1. YTi3B8 (P6/mmm): MS-B86bl (remark: doubtful: it includes the strain energy of another functional's geometry) mixing enthalpy with respect to P6/mmm YB2 and P6/mmm TiB2 81.70 meV per atom